Calculated properties

[r²SCAN] a-InGaZnO4 at a low density of 5.24 g/cm³, Zn atom (bonded to 4 O; 3.30 Å from the defect) at interstitial H (charge +1; as a hydroxyl; nearest metals Ga at 2.5 Å, Zn at 2.7 Å, In at 2.9 Å, Ga at 3.0 Å and In at 3.0 Å) (remark: such values missed their lab check; a learned potential made the glass): ⁶⁷Zn C_Q = -24.5 MHz, EFG asymmetry parameter η = 0.15